DFT results

When a complex of Ca at the Zr position and Cl at the O position in monoclinic zirconium dioxide (charge 0, spin 1/2, on the O site with 3 Zr at a mean 2.09 Å, about C1 symmetry, nucleus: O with 2 Zr at 2.13 to 2.22 Å, 1 Ca at 2.31 Å, 1 Cl at 2.43 Å and 1 O at 2.44 Å, with the most spin) is calculated with r2SCAN on HSE06 geometries (remark: this charge is never the stable one; in a test radical the isotropic part was over 25% off the all-electron value), the ¹⁷O A_iso is -86.0 MHz and the anisotropic part b of the ¹⁷O hyperfine interaction (A∥ = a_iso + 2b) is -109 MHz.
When S at the O position in B1 magnesium oxide (charge +3, spin 1/2, about C1 symmetry, nucleus: O with 6 Mg at 2.07 to 2.14 Å, 5.51 Å from the atom with the most spin) is calculated with HSE06 (remark: this charge is never the stable one), the ¹⁷O A_iso is -1.88 MHz, the anisotropic part b of the ¹⁷O hyperfine interaction (A∥ = a_iso + 2b) is -3.92 MHz, the eQV_zz/h at the ¹⁷O nucleus is -0.64 MHz, the electric field gradient asymmetry parameter is 0.50, the net spin within the atom's Voronoi cell is 0.022 electrons and the spin-up minus spin-down p occupation in the atom's PAW sphere is 0.020 electrons.
We ran HSE06 on Ir at the Si position in alpha-quartz silica (charge -2, spin 1/2, about C1 symmetry, nucleus: O with 1 Si at 1.58 Å and 1 Ir at 2.03 Å, 2.03 Å from the atom with the most spin) and found that its ¹⁷O A_iso is -1.29 MHz, its anisotropic part b of the ¹⁷O hyperfine interaction (A∥ = a_iso + 2b) is -3.73 MHz, its net spin within the atom's Voronoi cell is 0.025 electrons and its spin-up minus spin-down p occupation in the atom's PAW sphere is 0.013 electrons.
We ran HSE06 on a complex of Zn at the Al position and interstitial H in alpha-aluminum oxide (charge +1, spin 1/2, about C1 symmetry, nucleus: O with 3 Al at 1.89 to 1.98 Å, with the most spin) and found that its ¹⁷O A_iso is -50.6 MHz, its anisotropic part b of the ¹⁷O hyperfine interaction (A∥ = a_iso + 2b) is -113 MHz, its eQV_zz/h at the ¹⁷O nucleus is -11.9 MHz, its electric field gradient asymmetry parameter is 0.20, its net spin within the atom's Voronoi cell is 0.719 electrons and its s-projected spin magnetization within the atom's PAW sphere is 0.011 electrons.
We ran r2SCAN on HSE06 geometries on Ti on Ga's site next to a vacancy of Ga in β-Ga2O3 in C2/m (charge +1, spin 1/2, on the Ga site with 4 O at a mean 1.84 Å and the Ga site with 4 O at a mean 1.84 Å, about C2 symmetry, nucleus: O with 2 Ga at 1.87 to 2.03 Å and 1 Ti at 2.05 Å, 3.15 Å from the atom with the most spin, mean of 2 alike) (remark: the ground state is unsure; may be spin-contaminated; in a test radical the isotropic part was over 25% off the all-electron value) and found that its ¹⁷O A_iso is 76.2 MHz and its anisotropic part b of the ¹⁷O hyperfine interaction (A∥ = a_iso + 2b) is 76.7 MHz.
We ran HSE06 on Hg at the In position in c-indium(III) oxide (charge 0, spin 1/2, on the In site with 6 O at a mean 2.19 Å, about C2 symmetry, nucleus: O with 3 In at 2.17 to 2.22 Å and 1 Hg at 2.25 Å, 2.81 Å from the atom with the most spin, mean of 2 alike) and found that its ¹⁷O A_iso is -32.1 MHz, its anisotropic part b of the ¹⁷O hyperfine interaction (A∥ = a_iso + 2b) is -27.6 MHz, its eQV_zz/h at the ¹⁷O nucleus is -2.32 MHz, its electric field gradient asymmetry parameter is 0.31, its net spin within the atom's Voronoi cell is 0.165 electrons and its s-projected spin magnetization within the atom's PAW sphere is 0.005 electrons.
We ran HSE06 on Os at the Ti position in tetragonal STO in No. 140 (charge -1, spin 1/2, about C4h symmetry, nucleus: O with 2 Ti at 1.94 to 1.98 Å and 2 Sr at 2.67 to 2.70 Å, 4.26 Å from the atom with the most spin, mean of 4 alike) (remark: some of the distortion may be the host's own) and found that its ¹⁷O A_iso is -0.54 MHz, its anisotropic part b of the ¹⁷O hyperfine interaction (A∥ = a_iso + 2b) is -0.57 MHz, its eQV_zz/h at the ¹⁷O nucleus is -1.13 MHz, its electric field gradient asymmetry parameter is 0.03, its net spin within the atom's Voronoi cell is 0.003 electrons and its spin-up minus spin-down p occupation in the atom's PAW sphere is 0.002 electrons.
We ran PBEsol on HSE06 geometries on Nb on Hf's site next to interstitial O in monoclinic HfO2 in P21/c (charge -2, spin 1/2, about C1 symmetry, nucleus: O with 2 Hf at 2.07 to 2.16 Å, 1 Nb at 2.08 Å and 2 O at 2.31 to 2.37 Å, part of the defect, 2.08 Å from the atom with the most spin) and found that its ¹⁷O A_iso is -1.19 MHz, its anisotropic part b of the ¹⁷O hyperfine interaction (A∥ = a_iso + 2b) is -5.07 MHz, its eQV_zz/h at the ¹⁷O nucleus is 1.91 MHz and its net spin within the atom's Voronoi cell is 0.035 electrons.
When a complex of N at the O position and N at the O position in IGZO (InGaZnO₄) in No. 10 (Ga and Zn ordered in rows, charge -1, spin 1/2, on the O site with 2 Ga and 2 Zn at a mean 2.03 Å and the O site with 2 Ga and 2 Zn at a mean 2.03 Å, about C1 symmetry, nucleus: O with 2 Ga at 1.87 to 2.19 Å and 2 Zn at 1.97 Å, 2.77 Å from the atom with the most spin) is calculated with DD-PBE0 on HSE06 geometries, the ¹⁷O A_iso is -13.6 MHz, the anisotropic part b of the ¹⁷O hyperfine interaction (A∥ = a_iso + 2b) is -5.59 MHz and the net spin within the atom's Voronoi cell is 0.029 electrons.
We ran DD-PBE0 on HSE06 geometries on Y at the Zr position in zircon (ZrSiO₄) (charge +1, spin 1, about C1 symmetry, nucleus: O with 1 Si at 1.66 Å and 2 Zr at 2.22 to 2.28 Å, 2.45 Å from the atom with the most spin) and found that its ¹⁷O A_iso is -19.7 MHz, its anisotropic part b of the ¹⁷O hyperfine interaction (A∥ = a_iso + 2b) is -23.9 MHz, its eQV_zz/h at the ¹⁷O nucleus is 3.82 MHz and its net spin within the atom's Voronoi cell is 0.288 electrons.
When vanadium (V, which isn't a vacancy) on Ti's site in rutile TiO2 in P42/mnm (charge 0, spin 1/2, about C2v symmetry, nucleus: O with 3 Ti at 1.91 to 2.02 Å, 4.62 Å from the atom with the most spin, mean of 4 alike) is calculated with HSE06 (remark: its structure isn't quite that of the measured centre), the ¹⁷O A_iso is -0.30 MHz, the anisotropic part b of the ¹⁷O hyperfine interaction (A∥ = a_iso + 2b) is -0.20 MHz, the eQV_zz/h at the ¹⁷O nucleus is 1.66 MHz, the electric field gradient asymmetry parameter is 0.88 and the net spin within the atom's Voronoi cell is 0.000 electrons.
When Mn at the Ge position in rutile germania (charge 0, spin 3/2, about D2h symmetry, nucleus: O with 2 Ge at 1.87 to 1.91 Å and 1 Mn at 1.88 Å, 1.88 Å from the atom with the most spin, mean of 4 alike) is calculated with DD-PBE0 on HSE06 geometries, the ¹⁷O A_iso is 0.82 MHz, the anisotropic part b of the ¹⁷O hyperfine interaction (A∥ = a_iso + 2b) is -3.12 MHz, the eQV_zz/h at the ¹⁷O nucleus is 7.72 MHz and the net spin within the atom's Voronoi cell is 0.012 electrons.
We ran HSE06 on a complex of N at the O position and Ta at the Hf position in ordered Hf₀.₅Zr₀.₅O₂ in No. 7 (polar orthorhombic phase, Hf and Zr in alternate (001) planes, charge -1, spin 1/2, on the O site with 2 Hf and 2 Zr at a mean 2.19 Å, about C1 symmetry, nucleus: O with 1 Hf at 2.13 Å, 2 Zr at 2.13 to 2.19 Å and 1 Ta at 2.24 Å, 2.24 Å from the atom with the most spin) and found that its ¹⁷O A_iso is 0.00 MHz, its anisotropic part b of the ¹⁷O hyperfine interaction (A∥ = a_iso + 2b) is -4.22 MHz, its eQV_zz/h at the ¹⁷O nucleus is 0.65 MHz, its electric field gradient asymmetry parameter is 0.81, its net spin within the atom's Voronoi cell is 0.044 electrons and its spin-up minus spin-down p occupation in the atom's PAW sphere is 0.010 electrons.
We ran HSE06 on a complex of Ge at the Y position and Ge at the Y position in cubic yttria (charge -1, spin 1/2, on the Y site with 6 O at a mean 2.28 Å and the Y site with 6 O at a mean 2.28 Å, about C1 symmetry, nucleus: O with 1 Ge at 1.87 Å and 3 Y at 2.36 to 2.45 Å, 1.87 Å from the atom with the most spin) (remark: this charge is never the stable one) and found that its ¹⁷O A_iso is -73.4 MHz, its anisotropic part b of the ¹⁷O hyperfine interaction (A∥ = a_iso + 2b) is -17.2 MHz, its eQV_zz/h at the ¹⁷O nucleus is -4.44 MHz, its electric field gradient asymmetry parameter is 0.17, its net spin within the atom's Voronoi cell is 0.106 electrons and its s-projected spin magnetization within the atom's PAW sphere is 0.009 electrons.
We ran PBEsol on HSE06 geometries on a complex of B at the Si position and N at the O position in zircon-type hafnium silicate (charge +3, spin 1/2, about C1 symmetry, nucleus: O with 1 N at 1.17 Å and 2 Hf at 2.43 to 2.59 Å, 1.17 Å from the atom with the most spin) and found that its ¹⁷O A_iso is 1.56 MHz, its anisotropic part b of the ¹⁷O hyperfine interaction (A∥ = a_iso + 2b) is -42.1 MHz, its eQV_zz/h at the ¹⁷O nucleus is 6.36 MHz and its net spin within the atom's Voronoi cell is 0.235 electrons.
When Hf on Al's site next to O on N's site in wurtzite AlN in P63mc (charge -1, spin 1/2, about Cs symmetry, nucleus: O with 3 Al at 1.78 to 1.94 Å and 1 Hf at 2.08 Å, part of the defect, 2.08 Å from the atom with the most spin) is calculated with HSE06, the ¹⁷O A_iso is 3.96 MHz, the anisotropic part b of the ¹⁷O hyperfine interaction (A∥ = a_iso + 2b) is -3.42 MHz, the eQV_zz/h at the ¹⁷O nucleus is 2.63 MHz, the electric field gradient asymmetry parameter is 0.79, the net spin within the atom's Voronoi cell is 0.021 electrons and the spin-up minus spin-down p occupation in the atom's PAW sphere is 0.007 electrons.